transition-state theory on r2SCAN+rVV10 (no better than guessing on published processes) run on clean W(110) vs. a-Si3N4 bearing 4.3 NH2/nm² and 4.3 NH/nm², initial uptake of methoxo(methyl)bis(methylcyclopentadienyl)hafnium after the inhibitor aniline (100 Pa; a layer with a one-molecule gap in each cell wherever it stays), precursor partial pressure 10 Pa (remark: this method missed its lab check on sticking probabilities; first steps on ideal surfaces, not a film's selectivity; one patch of a glass that a learned potential made; the slab has a lower form; this approach missed its lab check on selectivity; uptake on W(110) is rough) finished: base-10 logarithm of the uptake rate on W(110) relative to Si3N4 at 150 °C = 8.5